Si$_3$H$_8$ adsorbate on the silicon-terminated (111) face of TiSi$_2$ in the C54 structure by rev-vdW-DF2 (remark: this method missed its lab check; some starts fell apart, so it may be short-lived) → E$_{ads}$ (negative if bound) -0.80 eV, formation energy ΔE$_f$ with respect to gaseous SiH$_4$ and H$_2$ -0.64 eV
free-standing (011) slab of monoclinic (P21/c) ZrO$_2$ with 4 cation layers, nothing adsorbed on either face by one-shot HSE06 on r2SCAN+rVV10 orbitals and geometries (remark: not checked against measurements; the k-mesh can miss a band edge) → two-surface average ionization energy (IE) 7.15 eV, depth of the conduction band minimum below the vacuum level, averaged over both faces 1.71 eV, calculated E$_{gap}$ (counting any surface states) 5.4 eV
CoBr⁻ formation by electron attachment to gas-phase CoClBr with loss of a neutral chlorine atom by B2GP-PLYP-D3(BJ)//ωB97X-D3(BJ) (remark: not checked against measurements; a ground state's spin is unsure) → 0 K thermochemical threshold energy 2.83 eV
bare monoclinic HfO2(001), C atom (in CH3O; bonded to 3 H and O) of reacted MeOH (split into CH3O (on Hf) and H (on O)), coverage 0.95 per nm² by HSE06 ΔSCF on r2SCAN+rVV10 geometries (remark: its lab check passed, but had no case like this; the surface is metastable, as it has a lower form; other products may be lower) → carbon 1s ionisation energy referred to the adsorbate-free surface's vacuum level after calibration against a single measured line 291.79 eV
regular silicon-silicon bond near the interface of SiO$_2$ on Si(001), 0.2 Å into the amorphous SiO2 from interface 2, total charge 0, reaction: Si-Si + HCl → Si-Cl + H-Si by r2SCAN meta-GGA (remark: one path at one site in one model; an end point may not be fully relaxed; the path dips below its end; not checked against measurements) → energy of reaction (final minus initial state) 1.78 eV
YPd2Ge (space group Pnma), r2SCAN structure, axes c < b < a by DFT (PBEsol) → ρ₀λ product along a (constant mean free path approximation) 33.7 ×10⁻¹⁶ Ω m², product of bulk resistivity and electron mean free path for current along b, with constant mean free path 22.4 ×10⁻¹⁶ Ω m², product of bulk resistivity and electron mean free path for current along c, with constant mean free path 47.3 ×10⁻¹⁶ Ω m², product of bulk resistivity and electron mean free path ρ$_{0λ}$ (constant λ, conductivity averaged over directions) 31.4 ×10⁻¹⁶ Ω m²
free-standing 2H-WSe$_2$ monolayer with Sc at the W site by HSE06 hybrid DFT (remark: such sites, shapes and spins missed their lab check) → Sc–Se bond length to the nearest neighbor (q = +1) 2.60 Å, Q$_B$(Sc) at q = +1 1.68 e, Sc–Se bond length to the nearest neighbor (q = 0) 2.62 Å, Q$_B$(Sc) at q = 0 1.67 e, Sc–Se bond length to the nearest neighbor (q = -1) 2.61 Å, Q$_B$(Sc) at q = -1 1.66 e
initially bare TiN (100) (11.2 nm⁻² N → O), removal of one surface atom as Ti(g), 0.71 nm² surface cell by r2SCAN+rVV10 (remark: not checked against measurements; an upper bound; r2SCAN+rVV10's magnetism here may be an artefact; the slab may be too thin) → minimum removal energy over the sites sampled, any ligands coming from the surface 4.92 eV